{"compound": "rhombohedral CdAlSbTe", "space_group": "R3m, #160", "method": "r2SCAN", "formation energy ΔE_cp relative to the most competing phases [meV per atom]": 18}
{"compound": "rhombohedral Ti3CdB4", "space_group": "R-3m, #166", "method": "r2SCAN", "formation energy ΔE_cp relative to the most competing phases [meV per atom]": 23, "DOS at E_F [per eV per atom]": 0.33}
{"compound": "triclinic Sr(HF)2(HF2)F", "space_group": "P1, #1", "method": "r2SCAN", "formation energy ΔE_cp relative to the most competing phases [meV per atom]": 19}
{"compound": "tetragonal IrCuBe2", "space_group": "P4/mmm, #123", "method": "r2SCAN", "formation energy ΔE_cp relative to the most competing phases [meV per atom]": 6, "DOS at E_F [per eV per atom]": 0.24}
{"compound": "monoclinic NbS2Br2", "space_group": "C2/m, #12", "method": "HSE06+D3", "formation energy ΔE_cp relative to the most competing phases [meV per atom]": -76}
{"compound": "orthorhombic Na2SiN2", "space_group": "Ibam, #72", "method": "r2SCAN", "formation energy ΔE_cp relative to the most competing phases [meV per atom]": 21}
{"compound": "tetragonal Li2Ca4Si2O9", "space_group": "I-42m, #121", "method": "r2SCAN", "formation energy ΔE_cp relative to the most competing phases [meV per atom]": 50}
{"compound": "LiCuZrS3", "space_group": "Cmc21", "method": "r²SCAN+rVV10", "formation energy ΔE_cp relative to the most competing phases [meV per atom]": 10}